Computed values

When interstitial Ru in 4H-SiC [P63mc] (4H polytype, charge +1, spin 1/2, about Cs symmetry, nucleus: Si with 4 C at 1.86 to 1.93 Å and 1 Ru at 2.63 Å, 2.63 Å from the atom with the most spin) is calculated with DFT-HSE06 (remark: the isotropic part lacks core polarization), the A_iso(²⁹Si) is -36.6 MHz and the anisotropic part b of the silicon-29 hyperfine interaction (where A∥ = a + 2b) is -1.46 MHz.